MoSi2 (I4/mmm), randomly placed Mo atoms on Si sites, 3.2 per 100 lattice sites, or 5% of the Si sites / GGA-PBEsol / root-mean-square displacement of the atoms from their lattice sites 0.09 Å / largest principal strain against the perfect crystal at equal volume (in any cell, uncertain by up to 2 points) 0.6 %
CCHCHC(C)C adsorbed on Ir(211) / rev-vdW-DF2 / net Bader charge on the adsorbate -0.89 e / work function change on adsorption (one adsorbate per 1.09 nm²) -0.51 eV / highest harmonic wavenumber of the adsorbate 3080 cm-1
O_i in low-density a-InGaZnO4 (ρ = 4.75 g/cm³), at a site where it rests at charge 0 as a peroxide ion, with O bonded to Ga at 1.91 Å, Zn at 2.03 Å, and O bonded to Ga at 1.89 Å, Zn at 2.20 Å, Fermi level at the conduction band minimum, against ½O2 / HISS (remark: a learned potential made the glass; not checked against measurements, and a related check on crystals missed; a single hole may be bound too weakly; one site in one model; a lower form of another sort isn't counted) / formation energy (charge -1) 0.22 eV
layered hexagonal (held flat) Ga0.75Sc0.25N with Al on 16.7% of the cation sites, stress-free, one quasi-random Ga28Sc12Al8N48 cell / r2SCAN+rVV10 / volume per cation site 22.63 Å³ / c/a ratio 1.317
HfO2/SiO2 (La-doped) on Si(001), model's 2 Si atoms bonded to three Si and one H in the Si in a stack / PBEsol on HSE06 geometries (remark: atoms' shifts narrowly missed their lab check; one small model of the interface; the frozen core made Si's shifts 12% too large in test molecules) / mean initial-state Si 2p binding-energy shift (relative to the mean line inside the Si) -0.28 eV / lowest initial-state Si 2p binding-energy shift (relative to the mean line inside the Si) -0.32 eV / highest initial-state Si 2p binding-energy shift (relative to the mean line inside the Si) -0.24 eV
4H-SiC (P63mc), interstitial Ir, net spin 0 μB at charge +3 and 1 μB at charge +2 / HISS (remark: one charge is never the lowest (negative U); such values missed their lab check) / emission width at 0 K (electron capture at charge +3) 0.35 eV / emission width at 0 K (hole capture at charge +2) 0.47 eV
a-Si3N4 with an areal density of 4.3 per nm² for NH2 and 4.3 per nm² for NH, reaction [C5H7O2]* + Mo(CO)6 → [C5H7O2]Mo(CO)5* + CO at a full inhibitor layer of acetylacetone (enol) (bound by Hacac + NH2* → C5H7O2* + NH3; 3.4 per nm²), 1.16 nm² cell / optB88-vdW//r2SCAN+rVV10 (remark: not checked against measurements; its edge-sharing tetrahedra may be unusually reactive; one patch of a glass that a learned potential made; the slab has a lower form) / transition-state energy (relative to the separated reactants) 0.49 eV / activation barrier (from the adsorbed state) 1.11 eV / reaction energy (from the separated reactants to the adsorbed products) 0.17 eV / reaction energy (from the separated reactants to the separated products) 0.18 eV
ruthenium (#194), freestanding 1.17 nm thick membrane with (10-10) surface orientation, made, 10 atomic layers, both faces Ru-terminated and cut 0.78 Å above the next layer, 300 K, current along [1-210] / PBEsol on rescaled r2SCAN geometries (remark: not checked against measurements; functionals differ widely on its moments) / ballistic conductance per width (Fermi level shifted by -0.2 eV) 19.4 G₀/nm / ballistic conductance per width (Fermi level shifted by -0.1 eV) 20.4 G₀/nm / ballistic conductance per width (Fermi level shifted by +0.1 eV) 20.6 G₀/nm / ballistic conductance per width (Fermi level shifted by +0.2 eV) 20.8 G₀/nm
Sr-doped antipolar orthorhombic Pbca HfO2 with 3.12% Sr on the cation sites and 1.56% charge-compensating O vacancies on the O sites, clamped to the polar phase's (001) plane at -1% biaxial strain, in its own lowest orientation, one quasi-random Hf31SrO63 cell / r2SCAN+rVV10 (remark: not checked against measurements) / energy relative to the polar Pca21 film -24.3 meV per formula unit
subsurface interstitial O under the Si-terminated NbSi2(10-12) surface, 1.0 O atoms/nm², most stable site up to 2.15 Å deep / rev-vdW-DF2 / height of O above the clean surface's top atoms -1.04 Å / distance from O to the nearest Si 1.70 Å / Bader charge of O -1.46 e
Ga dangling bond (backed by three N) with Si in place of the Ga near the interface of SiO2 on the polar faces of GaN, 0.7 Å into the GaN from interface 1, the Ga face, (0001), of GaN against SiO2 / HISS (remark: one site in one model; a hybrid's energy for a metal is a doubtful reference; not checked against measurements) / passivation reaction energy (negative if exothermic) exchanging atoms with Si and α-Ga (Fermi level at mid-gap of GaN) -0.44 eV
amorphous SiO2 with a surface OH density of 4.1 nm⁻², band of the wag of CH2 bonded to C and N (2 modes per cell) at the reacting site after the step O-H* + O-Hf(NEtMe)3* → (O)2Hf(NEtMe)2* + HNEtMe (earlier: Hf(NEtMe)4 binds at O-H and loses NEtMe as HNEtMe), 1.5 nm² cell / rev-vdW-DF2 (remark: not checked against measurements; one small patch, and a learned potential made the glass; the product may have lower forms) / infrared intensity (per cell, field normal to the surface) 7.7 km/mol
outward migration of F at the Si-terminated (111) face of C54-phase TiSi2, axes a < b < c, the most weakly bound atom of an adsorbed layer of 4.4 F atoms/nm² (3 per cell), with the others left on the surface, from its most stable site 2.15 to 4.3 Å deep to that up to 2.15 Å deep / rev-vdW-DF2 + harmonic transition-state theory (remark: not checked against measurements; the clean surface is partly reconstructed; a lower route may have been missed) / log10 of the rate constant in s⁻¹ (200 °C) 9.8 / log10 of the rate constant in s⁻¹ (300 °C) 10.3 / log10 of the rate constant in s⁻¹ (400 °C) 10.7
gas-phase reaction Si2Cl6 → SiCl2SiCl3 + Cl / PBE0-D3(BJ) (remark: not checked against measurements) / reaction enthalpy at 298 K 436.8 kJ/mol / reaction entropy at 298 K and 1 bar 158 J/(mol K)
amorphous phase of Si2N2O, one H2 molecule / transition-state theory on r2SCAN+rVV10 (remark: not checked against measurements; a learned potential made the glass; uncertain by an order of magnitude or more; a real film may be far more permeable) / log10 of the permeability in mol/(m s Pa) (dilute gas, 25 °C, median over 5 cells) -35.4 / log10 of the permeability in mol/(m s Pa) (dilute gas, 200 °C, median over 5 cells) -27.3 / log10 of the permeability in mol/(m s Pa) (dilute gas, 400 °C, median over 5 cells) -23.2 / log10 of the permeability in mol/(m s Pa) (dilute gas, 900 °C, median over 5 cells) -19.0
native oxide of tungsten, modeled as amorphous WO3 with 4.1 OH per nm², reaction MoCl5 → MoCl4* + Cl* at a full inhibitor layer of butanethiol (bound by BuSH + OH* → C4H9S* + H2O; 4.1 per nm²), less one molecule per cell,, 1.46 nm² cell / optB88-vdW//r2SCAN+rVV10 (remark: not checked against measurements; a product has no bond to the surface, and might desorb; one patch of a glass that a learned potential made) / reaction energy (from the separated reactants to the adsorbed products) -1.43 eV